First-principles data

Q: What does BEEF-vdW on rescaled rev-vdW-DF2 geometries give for outward diffusion of N at the Co/Si-terminated CoSi(100) surface (the most weakly bound atom of an adsorbed layer of 10.3 N atoms/nm² (8 per cell), with the others left on the surface, from its most stable site up to 2.15 Å deep to that on the surface) (remark: not checked against measurements; metastable, as a structure with a displaced host atom lies lower; a whole plane shifted sideways, so it may depend on the slab's size; the saddle leads to a state with a displaced host atom; not the effective barrier, as the route passes a lower minimum that would trap the atom)?
A: The energy of the saddle point relative to the starting site (without zero-point energy) is 0.44 eV.

Task: estimate the r2SCAN ΔSCF on r2SCAN+rVV10 geometries result for an N atom (bonded to C and W, and to Mo of the surface; one of 2 alike) of intact adsorbed W(NtBu)2(NMe2)2 on bare Mo(110) (coverage 0.65 per nm²) (remark: not checked against measurements; partly dissociated, with a bond stretched by over 18%; at best metastable, as a reacted form is lower).
Answer: core-level N 1s binding-energy shift (relative to N bonded to C and W in gaseous W(NtBu)2(NMe2)2, after adding the adsorbate-free surface's work function) -0.53 eV, initial-state part of the N 1s shift (relative to N bonded to C and W in gaseous W(NtBu)2(NMe2)2, after adding the adsorbate-free surface's work function) 1.79 eV and final-state (screening) part of the N 1s shift (relative to N bonded to C and W in gaseous W(NtBu)2(NMe2)2, after adding the adsorbate-free surface's work function) -2.32 eV